DFT results

HSE06+D3(BJ) predicts that Ca2HFBrCl [I212121] has an average electron effective mass of 0.54 m_e.